DFT results

Within optB88-vdW, a sheet of TiSnPt2Se8 in Cm (2 layers) is found to have an E_vac − E_VBM of 5.60 eV.
CrKNa2O4 in I-42m was studied in r2SCAN, where its formation energy equals -2.01 eV per atom.
The (100) facet of Al2HfTi2 in P4/mbm (14.7 Å thick) was studied in HSE06, where its average DOS within approximately ±0.2 eV of the Fermi level equals 0.671 states/eV per atom.
Within HSE06, PtSi2Zr2 in Immm (remark: doubtful: it includes the strain energy of another functional's geometry) is found to have a formation energy of -1.17 eV per atom.
The (10-10) surface of TaFeB in P-62m (20.5 Å film) was studied in r2SCAN (remark: doubtful: the cells may be in different spin or electronic states, so their differences needn't come from the stated change), where its workfunction equals 3.85 eV.
A substitutional zinc impurity at the vanadium site in O7V2Y2 in Fd-3m (1 of 8 replaced) was studied in r2SCAN, where its a-axis length equals 10.01 angstrom, its average nearest-neighbor distance at the 6-coordinate dopant site equals 2.052 angstrom and its lattice volume change on a per-atom basis equals 0.296 %.
Within PET-MAD-S 1.6 (machine-learned potential), a substitutional selenium impurity at the sulfur site (next to 1 Mo and 2 Re) in Mo2NbReS8 in Pmm2 (1 of 16 replaced) (remark: doubtful: it includes the strain energy of another functional's geometry) is found to have a substitution energy E_sub of 0.32 eV.
Within r2SCAN+SOC, the (001) surface of Ti2TaSi6 in C222 (6.5 Å film) is found to have a surface energy per unit area of 2.10 J m-2.
Within HSE06, a neutral Ti vacancy in TiMoAl6 in P4/mmm (32-atom cell, from the pure elements) (remark: doubtful: it includes the strain energy of another functional's geometry) is found to have a formation energy of 3.26 eV.
Mo2NbTi in P4/mmm was studied in r2SCAN, where its a-axis length equals 4.508 angstrom and its unit-cell parameter c equals 3.184 angstrom.
The (010) surface of SnZnO2 in Pm (8.5 Å film) was studied in HSE03, where its computed minimum direct band gap equals 1.863 eV.
Within optPBE-vdW, a neutral manganese-on-tellurium antisite defect in MnNiSTe in R3m (28 atoms per supercell) is found to have an average DOS within approximately ±0.4 eV of the Fermi level of 0.562 states/eV per atom, a spin polarization near the Fermi level of 41.75 %, a cell spin magnetic moment of 29.75 μB and a largest local spin magnetic moment μ_spin of 4.072 μB.
Within r2SCAN, a (0001) thin film of MoV4 (slab thickness ca. 9 Å, Miller indices {111} referred to the underlying cubic lattice) is found to have an average DOS within approximately ±0.2 eV of the Fermi level of 1.481 states/eV per atom.
Within PBEsol, the (110) facet of AuPdSc2 in P4/mmm (7.0 Å thick) is found to have a computed bandgap energy of 0.00 eV.
Within r2SCAN+D3(BJ), a substitutional bromine impurity at the selenium site (next to 3 Hf) in Hf2S4Se2Zr in P3m1 (1 of 8 replaced) is found to have a substitution energy E_sub of -0.02 eV.
A neutral tantalum-site vacancy in S2Se2TaW in P3m1 (24-atom supercell, elemental reference states) was studied in TM (remark: doubtful: it includes the strain energy of another functional's geometry), where its formation energy equals 4.37 eV.
A neutral oxygen-site vacancy (5-fold site) in Ba2CuO6W in I4/mmm (30 atoms per supercell) was studied in PBEsol, where its average DOS within approximately ±0.4 eV of the Fermi level equals 0.197 states/eV per atom, its cell spin magnetic moment equals 0.019 μB and its largest local spin magnetic moment μ_spin equals 0.347 μB.
A substitutional molybdenum impurity at the tin site in Cu3Au-type Pt3Sn (1 of 8 replaced) was studied in optB88-vdW, where its average DOS within approximately ±0.4 eV of the Fermi level equals 0.508 states/eV per atom, its spin polarization near the Fermi level equals 12.85 %, its cell spin magnetic moment equals 1.273 μB and its largest local spin magnetic moment μ_spin equals 0.788 μB.
Within rVV10, NbSe2Br2 in C2/m is found to have a directional harmonic mean hole mass ⟨1/m_h*⟩⁻¹ of 1.544 m0.
A substitutional zinc impurity at the platinum site (site 3 of 4) in In2MoPt9 in P4/mmm (1 of 18 replaced) was studied in HSE06 (remark: doubtful: it includes the strain energy of another functional's geometry), where its substitution energy E_sub equals -0.07 eV.
Within PBEsol, the (010) surface of RuSbAs in P21/c (12.8 Å film) is found to have a surface energy per unit area of 1.42 J m-2.
Within HSE06, Ag4In4Se7Te in P1 (remark: doubtful: it includes the strain energy of another functional's geometry) is found to have an E_mix (ref. AgInTe2 and AgInSe2, both P21) of 1.682 meV atom⁻¹.
Within PBEsol, the (010) facet of Ge4SnTe5 in Cm (8.4 Å thick) is found to have an electron affinity (EA) of 4.09 eV.
Within PBEsol, a substitutional phosphorus impurity at the nitrogen site in CCrNW in P3m1 (1 of 9 replaced) is found to have a substitution energy E_sub of 1.80 eV.